Hf0.75Zr0.25O2 in the tetragonal P42/nmc structure with Ca replacing 6.25% of the cations, charge-balanced by vacancies on 3.12% of the O sites, stress-free, one quasi-random Hf23Zr7Ca2O62 cell; PBEsol (remark: the same calculation in r2SCAN+rVV10 missed its lab check; the tetragonal cell is distorted, and is tetragonal only on average; linear only in small fields); εr^S (static, mean): 32.6; smallest principal component of the clamped static dielectric tensor: 27.0; ε2^S (static, ε1^S ≤ ε2^S ≤ ε3^S, principal values): 30.9; maximum principal value of the clamped static dielectric tensor (constant strain): 39.8
monoclinic Hf0.5Zr0.5O2 (P21/c) alloyed with Al and P at 6.25% and 6.25% of the metal sites, respectively, stress-free, one quasi-random Hf14Zr14Al2P2O64 cell; HSE06 (remark: a more distorted form of the stress-free monoclinic phase is lower); εr^S (static, mean): 17.4; smallest principal component of the clamped static dielectric tensor: 15.1; ε2^S (static, ε1^S ≤ ε2^S ≤ ε3^S, principal values): 17.2; maximum principal value of the clamped static dielectric tensor (constant strain): 20.0
baddeleyite-type (P21/c) HfO2 with Sr substituting 3.12% of the cations, dopant-compensating vacancies on 1.56% of the O sites and additional uncompensated vacancies on 1.56% of the O sites, stress-free, one quasi-random Hf31SrO62 cell; PBEsol (remark: not checked against measurements); εr^S (static, mean): 18.5; direction-averaged optical permittivity: 5.11; smallest principal component of the clamped static dielectric tensor: 15.2; ε2^S (static, ε1^S ≤ ε2^S ≤ ε3^S, principal values): 19.3; maximum principal value of the clamped static dielectric tensor (constant strain): 20.9
monoclinic (P21/c) HfO2 with Al on 6.25% of the cation sites and W on 3.12% of the cation sites, stress-free, one quasi-random Hf29Al2WO64 cell; LDA; εr^S (static, mean): 18.0; smallest principal component of the clamped static dielectric tensor: 14.8; ε2^S (static, ε1^S ≤ ε2^S ≤ ε3^S, principal values): 18.7; maximum principal value of the clamped static dielectric tensor (constant strain): 20.6
aluminum and phosphorus co-doped tetragonal-phase HfO2 (P42/nmc), at 3.12% and 3.12% of cation sites, respectively, stress-free, one quasi-random Hf30AlPO64 cell; r2SCAN+rVV10 (remark: this method missed its lab check; the tetragonal cell is distorted, and is tetragonal only on average); εr^S (static, mean): 37.3; smallest principal component of the clamped static dielectric tensor: 20.6; ε2^S (static, ε1^S ≤ ε2^S ≤ ε3^S, principal values): 40.7; maximum principal value of the clamped static dielectric tensor (constant strain): 50.8
monoclinic Hf0.5Zr0.5O2 (P21/c) alloyed with Al and Ta at 6.25% and 6.25% of the metal sites, respectively, clamped to the polar phase's (001) plane at 0% biaxial strain, in its own lowest orientation, one quasi-random Hf14Zr14Al2Ta2O64 cell; LDA (remark: not checked against measurements); εr^S (static, mean): 19.2; static ε^S33 in the film frame, long axis along the normal and twofold axis in the plane: 15.9; direction-averaged optical permittivity: 5.16; smallest principal component of the clamped static dielectric tensor: 15.7; ε2^S (static, ε1^S ≤ ε2^S ≤ ε3^S, principal values): 20.7; maximum principal value of the clamped static dielectric tensor (constant strain): 21.1
tetragonal (P42/nmc) HfO2 with La on 12.5% of the cation sites and compensating vacancies on 3.12% of the O sites, with the dopants filling adjacent cation planes in turn, normal to the polar phase's a axis, stress-free, Hf28La4O62 cell; HSE06 (remark: the same calculation in r2SCAN+rVV10 missed its lab check; the tetragonal cell is distorted, and is tetragonal only on average; linear only in small fields); εr^S (static, mean): 29.0; smallest principal component of the clamped static dielectric tensor: 23.2; ε2^S (static, ε1^S ≤ ε2^S ≤ ε3^S, principal values): 29.0; maximum principal value of the clamped static dielectric tensor (constant strain): 34.9
polar orthorhombic (Pca21) Hf0.75Zr0.25O2 with Ba on 6.25% of the cation sites and compensating vacancies on 3.12% of the O sites, stress-free, one quasi-random Hf23Zr7Ba2O62 cell; LDA; εr^S (static, mean): 22.3; κ along the long axis a (static, fixed strain): 20.5; b-axis static k value at fixed strain: 22.8; static dielectric constant parallel to the polarization axis c at constant strain: 23.7
perovskite SrZrO3 with 1 Sr replaced by Cd in a supercell of 8 formula units, stress-free, space group Pm, pseudocubic axes a ≤ b ≤ c, single domain at 0 K and fixed strain; PBEsol (remark: the same calculation in r2SCAN+rVV10 missed its lab check; the cell is polar, so this may be a frozen ferroelectric's response); mean zero-frequency dielectric permittivity ε(0): 38.0; static dielectric tensor component εaa: 39.3; static permittivity εb: 36.3; c-axis static dielectric constant: 38.2
Dy-doped rutile TiO2 with 1 Dy replacing Ti and 1 interstitial H per 16 formula units, lowest arrangement found, stress-free, space group P1, the ideal rutile cell's axes a ≤ b, single domain at 0 K and fixed strain; r2SCAN+rVV10 with PBEsol's Born charges and ε∞ (remark: this method missed its lab check; the rutile cell can't hold a distortion that may lower it; the cell is polar, so this may be a frozen ferroelectric's response; undoped rutile TiO2 comes out much too soft); mean zero-frequency dielectric permittivity ε(0): 218; static dielectric tensor component εaa: 177; static permittivity εb: 213; c-axis static dielectric constant: 265
polar orthorhombic (Pca21) Hf0.25Zr0.75O2 with Y on 6.25% of the cation sites and compensating vacancies on 1.56% of the O sites, stress-free, one quasi-random Zr23Hf7Y2O63 cell; LDA; εr^S (static, mean): 23.9; κ along the long axis a (static, fixed strain): 20.6; b-axis static k value at fixed strain: 25.3; static dielectric constant parallel to the polarization axis c at constant strain: 25.8
rutile TiO2 with 1 Gd for Ti and 1 Ta for Ti in 16 formula units, lowest arrangement found, stress-free, space group Cm, the ideal rutile cell's axes a ≤ b, single domain at 0 K and fixed strain; PBEsol (remark: the same calculation in r2SCAN+rVV10 missed its lab check; the rutile cell can't hold a distortion that may lower it; functionals disagree on how polar it is; the cell is polar, so this may be a frozen ferroelectric's response; undoped rutile TiO2 comes out much too soft); mean zero-frequency dielectric permittivity ε(0): 222; static dielectric tensor component εaa: 233; static permittivity εb: 233; c-axis static dielectric constant: 200
tetragonal (P42/nmc) Hf0.25Zr0.75O2 with Mg on 6.25% of the cation sites and compensating vacancies on 3.12% of the O sites, stress-free, one quasi-random Zr23Hf7Mg2O62 cell; HSE06 (remark: the same calculation in r2SCAN+rVV10 missed its lab check; the tetragonal cell is distorted, and is tetragonal only on average); εr^S (static, mean): 30.5; smallest principal component of the clamped static dielectric tensor: 20.4; ε2^S (static, ε1^S ≤ ε2^S ≤ ε3^S, principal values): 31.9; maximum principal value of the clamped static dielectric tensor (constant strain): 39.2
perovskite SrZrO3 with 4 Zr replaced by Sn in a supercell of 8 formula units, one quasi-random cell, stress-free, space group P-1, pseudocubic axes a ≤ b ≤ c, single domain at 0 K and fixed strain; LDA (remark: the same calculation in r2SCAN+rVV10 missed its lab check); mean zero-frequency dielectric permittivity ε(0): 21.9; static dielectric tensor component εaa: 23.3; static permittivity εb: 21.6; c-axis static dielectric constant: 20.8
tetragonal (P42/nmc) ZrO2 with Mg on 6.25% of the cation sites and Mo on 6.25% of the cation sites, stress-free, one quasi-random Zr28Mg2Mo2O64 cell; r²SCAN (remark: the same calculation in r2SCAN+rVV10 missed its lab check; the tetragonal cell is distorted, and is tetragonal only on average; the cell is held, and may deform if free); εr^S (static, mean): 42.4; smallest principal component of the clamped static dielectric tensor: 21.8; ε2^S (static, ε1^S ≤ ε2^S ≤ ε3^S, principal values): 46.1; maximum principal value of the clamped static dielectric tensor (constant strain): 59.3
polar Pca2₁ HfO2 with cation-site fractions of 3.12% Ba and 3.12% Mo, stress-free, one quasi-random Hf30BaMoO64 cell; PBEsol; εr^S (static, mean): 25.1; κ along the long axis a (static, fixed strain): 22.2; b-axis static k value at fixed strain: 27.8; static dielectric constant parallel to the polarization axis c at constant strain: 25.3
anatase TiO2 co-doped with 2 Y and 1 Mo on Ti sites per 16 formula units, lowest arrangement found, stress-free, space group P1, the ideal anatase cell's axes a ≤ b, single domain at 0 K and fixed strain; LDA (remark: the same calculation in r2SCAN+rVV10 missed its lab check; the cell is polar, so this may be a frozen ferroelectric's response); mean zero-frequency dielectric permittivity ε(0): 41.7; static dielectric tensor component εaa: 49.1; static permittivity εb: 50.8; c-axis static dielectric constant: 25.1
polar orthorhombic (Pca21) HfO2 with Si on 6.25% of the cation sites and Ti on 6.25% of the cation sites, stress-free, one quasi-random Hf28Si2Ti2O64 cell; r2SCAN+rVV10 (remark: the polar phase is strongly distorted); εr^S (static, mean): 26.1; κ along the long axis a (static, fixed strain): 18.7; b-axis static k value at fixed strain: 27.8; static dielectric constant parallel to the polarization axis c at constant strain: 31.6
polar orthorhombic (Pca21) HfO2 with Ba on 6.25% of the cation sites and Ta on 12.5% of the cation sites, stress-free, one quasi-random Hf26Ta4Ba2O64 cell; LDA; εr^S (static, mean): 23.4; κ along the long axis a (static, fixed strain): 21.4; b-axis static k value at fixed strain: 25.9; static dielectric constant parallel to the polarization axis c at constant strain: 22.9
ferroelectric orthorhombic ZrO2 (space group Pca21) with 1.56% of the anion sites occupied by S, stress-free, Zr32O63S cell; LDA; εr^S (static, mean): 24.8; κ along the long axis a (static, fixed strain): 21.8; b-axis static k value at fixed strain: 27.2; static dielectric constant parallel to the polarization axis c at constant strain: 25.5
rock-salt CaO supercell with 4 of its 16 Ca atoms replaced by Sr, one quasi-random cell, stress-free, space group Fmm2, pseudocubic axes a ≤ b ≤ c, single domain at 0 K and fixed strain; PBEsol (remark: the same calculation in r2SCAN+rVV10 missed its lab check); mean zero-frequency dielectric permittivity ε(0): 18.6; static dielectric tensor component εaa: 18.5; static permittivity εb: 18.5; c-axis static dielectric constant: 19.0
P42/nmc tetragonal ZrO2:(Sc,Cl), Sc on 6.25% of cation sites, Cl on 3.12% of anion sites, stress-free, one quasi-random Zr30Sc2O62Cl2 cell; r2SCAN+rVV10 (remark: this method missed its lab check; the tetragonal cell is distorted, and is tetragonal only on average; linear only in small fields; functionals disagree widely); εr^S (static, mean): 61.9; smallest principal component of the clamped static dielectric tensor: 19.2; ε2^S (static, ε1^S ≤ ε2^S ≤ ε3^S, principal values): 47.8; maximum principal value of the clamped static dielectric tensor (constant strain): 118.6
monoclinic (P21/c) ZrO2 with Zn on 6.25% of the cation sites and Mo on 6.25% of the cation sites, stress-free, one quasi-random Zr28Zn2Mo2O64 cell; LDA; εr^S (static, mean): 21.5; smallest principal component of the clamped static dielectric tensor: 17.5; ε2^S (static, ε1^S ≤ ε2^S ≤ ε3^S, principal values): 22.7; maximum principal value of the clamped static dielectric tensor (constant strain): 24.3
polar Pca2₁ HfO2 with cation-site fractions of 12.5% Sc and 6.25% W, stress-free, one quasi-random Hf26Sc4W2O64 cell; r²SCAN; εr^S (static, mean): 23.3; κ along the long axis a (static, fixed strain): 19.7; b-axis static k value at fixed strain: 25.8; static dielectric constant parallel to the polarization axis c at constant strain: 24.4